DFT results

According to DD-r2SCANH with spin-orbit coupling, SrBiO2Br (space group Cmcm) has a bandgap difference (lowest direct − fundamental, DD-r2SCANH) of 0.17 eV.